Computed values

When a Ga atom (bonded to 4 O; 2.99 Å from the defect) at interstitial H (charge +1; as a hydroxyl; nearest metals Ga at 2.4 Å, Zn at 2.5 Å, Zn at 2.7 Å, Zn at 2.8 Å and Ga at 2.9 Å) in amorphous-phase InGaZnO<sub>4</sub> is calculated with r2SCAN (remark: not checked against measurements; a learned potential made the glass; includes a lasting rearrangement of the glass; without the cell's charged background, about 0.2 eV higher per unit of positive charge; with the core hole its sign may differ), the initial-state Ga 1s binding-energy shift (relative to its element's mean in the defect-free film) is -0.07 eV and the initial-state Ga 1s binding-energy shift (relative to the same atom without the defect) is -0.01 eV.